Calculated properties

Formula  Space group  System  Theory  Result
trigonal Ca11Li2Si4S14  P-3m1  -  HSE06 hybrid DFT  calculated energy band gap 1.6 eV
CrB-type tantalum monoboride  -  spin-orbit: if heavy  the bands' velocities (r2SCAN, with PBEsol's spin-orbit correction)  Drude plasma frequency from r2SCAN, SOC-corrected where applicable 4.57 eV
tetragonal Be3AgCu5B  P4mm  -  r2SCAN meta-GGA  calculated density 7.43 g/cm^3; E_coh 3.87 eV atom⁻¹; DOS(EF) 0.25 per eV per atom
monoclinic Al4Mn3Ge2  C2  -  r2SCAN meta-GGA  compression modulus 86 GPa